Simulation summary

When the reaction Ru(Me-amd)2(CO)2* → Ru(CH3NC(CH3)NCH2)(Me-amd)(CO)2* + H* on Ru(0001) precovered with 5.7 CO per nm² (1.59 nm² cell, Me-amd: N,N'-dimethylacetamidinate) is calculated with rev-vdW-DF2, the d(C–H) at the transition state for the bond being cleaved is 1.54 angstrom, the TS imaginary mode frequency with a frozen slab (absolute value) is 832 cm^-1, the q_Bader(ads) at the TS is -0.57 e and the ZPE correction to the forward barrier is -0.14 eV.
We ran rev-vdW-DF2 on CH2C(O)O* → CHC(O)O* + H* on Ir(100) and found that its d(C–H) at the transition state for the bond being cleaved is 1.45 angstrom, its TS imaginary mode frequency with a frozen slab (absolute value) is 654 cm^-1, its q_Bader(ads) at the TS is -0.68 e and its ZPE correction to the forward barrier is -0.14 eV.
When the reaction Rh(acac)(cod)* → Rh(CH3C(O)CHC(CH2)O)(cod)* + H* on Rh(211) precovered with 7.3 CO per nm² (1.78 nm² cell, acac: acetylacetonate, cod: 1,5-cyclooctadiene) is calculated with rev-vdW-DF2 (remark: the barrier may be too high, as the path starts above the reactants' lowest state), the d(C–H) at the transition state for the bond being cleaved is 1.47 angstrom, the TS imaginary mode frequency with a frozen slab (absolute value) is 844 cm^-1, the q_Bader(ads) at the TS is 0.25 e and the ZPE correction to the forward barrier is -0.14 eV.
When the reaction Ti(CH3CH(CH3)O)4* → Ti(CH3CH(CH3)O)3(CH3C(CH3)O)* + H* on Si-terminated C54-TiSi2(111) precovered with 4.4 I per nm² (periodic surface cell of 1.82 square nanometres) is calculated with rev-vdW-DF2, the d(C–H) at the transition state for the bond being cleaved is 1.91 angstrom, the TS imaginary mode frequency with a frozen slab (absolute value) is 208 cm^-1, the q_Bader(ads) at the TS is -0.03 e and the ZPE correction to the forward barrier is -0.15 eV.
When CHCH2NH2(ads) → CCH2NH2(ads) + H(ads) on CoSi2(110) with mixed Co/Si termination is calculated with rev-vdW-DF2 (remark: a much lower path may exist), the d(C–H) at the transition state for the bond being cleaved is 1.59 angstrom, the TS imaginary mode frequency with a frozen slab (absolute value) is 666 cm^-1, the q_Bader(ads) at the TS is -1.26 e and the ZPE correction to the forward barrier is -0.16 eV.
When CH3CH(CH2)NC(CH3)NC(CH3)CH3_ads → CH3C(CH3)NC(CH3)NCH(CH2)CH2_ads + H_ads on aluminum-terminated NiAl(100) is calculated with rev-vdW-DF2, the d(C–H) at the transition state for the bond being cleaved is 1.45 angstrom, the TS imaginary mode frequency with a frozen slab (absolute value) is 1318 cm^-1, the q_Bader(ads) at the TS is -3.08 e and the ZPE correction to the forward barrier is -0.19 eV.
When the CF3CHCHC(CF3)O* → CF3CCHC(CF3)O* + H* step on a θ-CuAl2(101) slab with mixed Al/Cu termination is calculated with rev-vdW-DF2, the d(C–H) at the transition state for the bond being cleaved is 1.82 angstrom, the TS imaginary mode frequency with a frozen slab (absolute value) is 918 cm^-1, the q_Bader(ads) at the TS is -2.00 e and the ZPE correction to the forward barrier is -0.18 eV.
When Pt(CH2CHCH2)* → Pt(CH2CCH2)* + H* on Pt(111) is calculated with rev-vdW-DF2, the d(C–H) at the transition state for the bond being cleaved is 1.51 angstrom, the TS imaginary mode frequency with a frozen slab (absolute value) is 688 cm^-1, the q_Bader(ads) at the TS is 0.15 e and the ZPE correction to the forward barrier is -0.17 eV.
When the formation of CH3C(CH3)OH* and H* from CH3CH(CH3)OH* on the Mo(110) slab with EtCp preadsorbed at a surface density of 2.3 nm⁻² (periodic surface cell of 1.75 square nanometres) is calculated with rev-vdW-DF2, the d(C–H) at the transition state for the bond being cleaved is 1.66 angstrom, the TS imaginary mode frequency with a frozen slab (absolute value) is 714 cm^-1, the q_Bader(ads) at the TS is -0.51 e and the ZPE correction to the forward barrier is -0.20 eV.
We ran rev-vdW-DF2 on the elementary step CH* → C* + H* on RuAl(110) (Al/Ru-terminated) and found that its d(C–H) at the transition state for the bond being cleaved is 1.61 angstrom, its TS imaginary mode frequency with a frozen slab (absolute value) is 887 cm^-1, its q_Bader(ads) at the TS is -0.79 e and its ZPE correction to the forward barrier is -0.13 eV.
We ran rev-vdW-DF2 on the reaction CH3NCH* → CH3NC* + H* on Si-terminated Mo5Si3(110) (remark: the barrier may be too low, as DFT didn't follow the whole path; a much lower path may exist) and found that its d(C–H) at the transition state for the bond being cleaved is 1.72 angstrom, its TS imaginary mode frequency with a frozen slab (absolute value) is 229 cm^-1, its q_Bader(ads) at the TS is -0.49 e and its ZPE correction to the forward barrier is -0.18 eV.
When the reaction CH3CN* → CH2CN* + H* on Al/Co-terminated CoAl(110) precovered with 14.3 Al per nm² (0.91 nm² cell) is calculated with rev-vdW-DF2, the d(C–H) at the transition state for the bond being cleaved is 1.59 angstrom, the TS imaginary mode frequency with a frozen slab (absolute value) is 1055 cm^-1, the q_Bader(ads) at the TS is -2.90 e and the ZPE correction to the forward barrier is -0.19 eV.
When the reaction Rh(CH2CHCH2)(CO)2* → Rh(CH2CCH2)(CO)2* + H* on Si-terminated MnP-type RhSi(011) (axes b < a < c) precovered with 12.6 H per nm² (periodic surface cell of 1.58 square nanometres) is calculated with rev-vdW-DF2 (remark: the layer rearranges into a higher form than its reference, and a lower one may exist; the barrier may be too low, as DFT didn't follow the whole path), the d(C–H) at the transition state for the bond being cleaved is 1.64 angstrom, the TS imaginary mode frequency with a frozen slab (absolute value) is 935 cm^-1, the q_Bader(ads) at the TS is -1.03 e and the ZPE correction to the forward barrier is -0.21 eV.